Calculated properties

| formula | symmetry | theory | remark | result |
|---|---|---|---|---|
| LaPd4ZnAl2 | R-3m | r2SCAN | - | mean Bader charge (La) 1.56 e; mean Bader charge (Pd) -1.34 e; mean Bader charge (Zn) 0.46 e; mean Bader charge (Al) 1.66 e |
| Nd3Mn4Sn4 | Immm | r2SCAN | 4f moments left out | log moment slope with log volume 0.40; hydrostatic bulk modulus 69.7 GPa |
| Sc4IrPt2Zn | R-3m | r2SCAN | - | elastic constant (C11) 214 GPa; elastic constant (C12) 101 GPa; elastic constant (C13) 93.8 GPa; elastic constant (C33) 216 GPa; elastic constant (C44) 52.7 GPa; elastic constant (C14) -6.8 GPa |
| YRh3P | I4mm | r2SCAN | - | bulk modulus 181 GPa |